{"compound": "NH2/NH-terminated amorphous Si3N4 (4.3 NH2/nm², 4.3 NH/nm²)", "system": "reaction N-H* + Ru(PhEt)(Et-chd) → N-Ru(Et-chd)(PhEt·H)* (Ru(PhEt)(Et-chd) = (1-ethyl-1,4-cyclohexadiene)(ethylbenzene)ruthenium), supercell area of 1.16 nm²", "method": "ωB97M-V//r2SCAN+rVV10", "remark": "r2SCAN+rVV10 missed its lab check on barriers; a lower path may exist; crowded by its periodic images; its edge-sharing tetrahedra may be unusually reactive; one patch of a glass that a learned potential made; the reference surface relaxed to a lower form; the slab has a lower form", "transition-state energy relative to the separated reactants [eV]": 1.29}
{"compound": "amorphous SiBCN network in which 8% of the atoms are hydrogen (simulation cell Si28B24N54C8H10)", "system": "reaction B-C + NH3 → B-NH2 + H-C of one molecule with one B-C bond, at one 1.64 Å bond picked for a low transition state and for a low product, with the attacked B bonded to 1 N and 2 C, and the leaving C to 2 B and 2 Si at angles of 91°, 117° and 121° to the bond", "method": "rev-vdW-DF2 on r2SCAN+rVV10 geometries", "remark": "barely checked against measurements; the glass is a bond-switching model; this glass's gap and easiest reactions may be those of defects; probably about 0.2 eV too low, to judge by coupled cluster on molecules", "energy of the transition state with respect to the separated reactants (free molecule and glass) [eV]": -0.08, "activation energy E_a from the lowest-energy pre-reaction state at the bond [eV]": 1.12}
{"compound": "amorphous MoO3 with an OH density of 4.1 nm⁻², as a model of native Mo oxide", "system": "reaction O-H* + MoO2Cl2 → O-MoO2Cl* + HCl at a full inhibitor layer of butanethiol (bound by BuSH + OH* → C4H9S* + H2O; 4.1 per nm²), less one molecule per cell,, supercell area of 1.46 nm²", "method": "optB88-vdW//r2SCAN+rVV10", "remark": "not checked against measurements; one patch of a glass that a learned potential made", "transition-state energy relative to the separated reactants [eV]": -0.23, "energy barrier with respect to the adsorbed state [eV]": 0.84, "TS energy on the inhibited surface relative to that on the uninhibited surface, each at its best site [eV]": -0.23, "reaction energy to the adsorbed products, relative to the separated reactants [eV]": -0.23, "reaction energy between isolated reactants and isolated products [eV]": 0.10}
{"compound": "amorphous SiO2 with 4.1 OH/nm²", "system": "reaction O-[C6H15Si]* + Ru(EtCp)2 → O-Ru(EtCp)* + [C6H15Si]EtCp (Ru(EtCp)2 = bis(ethylcyclopentadienyl)ruthenium) at a full inhibitor layer of butyl(dimethylamino)dimethylsilane (bound by SiMe2(nBu)(NMe2) + H* → SiC6H15* + C2H7N; 2.1 per nm²), supercell area of 1.45 nm²", "method": "rev-vdW-DF2//r2SCAN+rVV10", "remark": "not checked against measurements; from a constrained structure, not a true saddle; one patch of a glass that a learned potential made; the slab has a lower form", "transition-state energy relative to the separated reactants [eV]": 3.56, "energy barrier with respect to the adsorbed state [eV]": 4.24}
{"compound": "clean TiN(100)", "system": "reaction [C6H4N3]* + Ru(tmm)(CO)3 → [C6H4N3]Ru(tmm)(CO)2* + CO (Ru(tmm)(CO)3 = tricarbonyl(trimethylenemethane)ruthenium) at a full inhibitor layer of benzotriazole (bound by benzotriazole → C6H4N3* + ½ H2; 5.0 per nm²), supercell area of 1.78 nm²", "method": "rev-vdW-DF2//r2SCAN+rVV10", "remark": "not checked against measurements; from a constrained structure, not a true saddle; other bonds change too", "transition-state energy relative to the separated reactants [eV]": 5.94, "energy barrier with respect to the adsorbed state [eV]": 6.25}
{"compound": "non-crystalline Al2O3", "system": "reaction Al-O + H2 → Al-H + H-O of one molecule with one Al-O bond, scission of a representative 1.79 Å bond, with 5 O around the attacked aluminum and 3 Al around the leaving oxygen, whose other bonds lie 121° and 129° from it", "method": "r2SCAN on r2SCAN+rVV10 geometries", "remark": "barely checked against measurements; a learned potential made the glass; probably about 0.2 eV too low, to judge by coupled cluster on molecules; the search is unsure in glasses with a metal; the attacked bond doesn't fully break; a higher saddle may lie on the way", "energy of the transition state with respect to the separated reactants (free molecule and glass) [eV]": 2.77}
{"compound": "amorphous HfO2 with 6.7 OH/nm²", "system": "reaction O-H* + Hf(NMe2)4 → O-Hf(NMe2)3* + HNMe2 (Hf(NMe2)4 = tetrakis(dimethylamido)hafnium) at a full inhibitor layer of hexanethiol (bound by HexSH + OH* → C6H13S* + H2O; 4.2 per nm²), less one molecule per cell,, supercell area of 1.19 nm²", "method": "rev-vdW-DF2//r2SCAN+rVV10", "remark": "not checked against measurements; an unconfirmed saddle; one patch of a glass that a learned potential made", "transition-state energy relative to the separated reactants [eV]": 0.63, "energy barrier with respect to the adsorbed state [eV]": 1.33, "TS energy on the inhibited surface relative to that on the uninhibited surface, each at its best site [eV]": 2.30}
{"compound": "clean (111) facet of Cu", "system": "reaction HfCp(NMe2)3 → C11H22HfN3* + H* (by C-H scission; HfCp(NMe2)3 = (cyclopentadienyl)tris(dimethylamido)hafnium) at a full inhibitor layer of acetic acid (bound by AcOH → C2H3O2* + ½ H2; 6.7 per nm²), less one molecule per cell,, supercell area of 1.48 nm²", "method": "optB88-vdW//r2SCAN+rVV10", "remark": "not checked against measurements; an unconfirmed saddle", "transition-state energy relative to the separated reactants [eV]": 0.40, "energy barrier with respect to the adsorbed state [eV]": 1.27, "TS energy on the inhibited surface relative to that on the uninhibited surface, each at its best site [eV]": 0.93}
{"compound": "clean (110) facet of Mo", "system": "reaction Mo(PhEt)2 → C16H19Mo* + H* (by C-H scission; Mo(PhEt)2 = bis(ethylbenzene)molybdenum) at a full inhibitor layer of acetic acid (bound by AcOH → C2H3O* + O* + ½ H2; 3.9 per nm²), supercell area of 1.54 nm²", "method": "rev-vdW-DF2//r2SCAN+rVV10", "remark": "not checked against measurements", "transition-state energy relative to the separated reactants [eV]": 1.75, "TS energy on the inhibited surface relative to that on the uninhibited surface, each at its best site [eV]": 4.84, "reaction energy to the adsorbed products, relative to the separated reactants [eV]": 1.06}
{"compound": "bare tetragonal W2N(001), of the β-Mo2N type", "system": "reaction H2 → H* + H* (with one H going to the surface's N), supercell area of 1.46 nm²", "method": "optB88-vdW//r2SCAN+rVV10", "remark": "r2SCAN+rVV10 missed its lab check on barriers; its electronic state is in doubt; the slab has a lower form", "transition-state energy relative to the separated reactants [eV]": 0.70}
{"compound": "non-crystalline Hf2Si2O5N2", "system": "reaction Si-O + HF → Si-F + H-O of one molecule with one Si-O bond, at one 1.6 Å bond picked for a low transition state, with the attacked Si bonded to 3 O and 1 N, and the leaving O to 1 Si and 1 Hf at an angle of 137° to the bond", "method": "r2SCAN on r2SCAN+rVV10 geometries", "remark": "barely checked against measurements; a learned potential made the glass; other bonds change too; probably about 0.2 eV too low, to judge by coupled cluster on molecules; the search is unsure in glasses with a metal; the highest of 2 saddles; the attacked bond doesn't fully break", "energy of the transition state with respect to the separated reactants (free molecule and glass) [eV]": -0.33}
{"compound": "clean (110) facet of W", "system": "reaction Hf(OiPr)4 → Hf(OiPr)3* + OiPr* (Hf(OiPr)4 = tetraisopropoxohafnium) at a full inhibitor layer of acetic acid (bound by AcOH → C2H3O2* + ½ H2; 7.4 per nm²), less one molecule per cell,, supercell area of 1.48 nm²", "method": "optB88-vdW//r2SCAN+rVV10", "remark": "not checked against measurements; a higher saddle may lie on the way; the inhibitors move aside, over an unknown barrier", "transition-state energy relative to the separated reactants [eV]": 2.85, "energy barrier with respect to the adsorbed state [eV]": 3.87, "TS energy on the inhibited surface relative to that on the uninhibited surface, each at its best site [eV]": 5.90}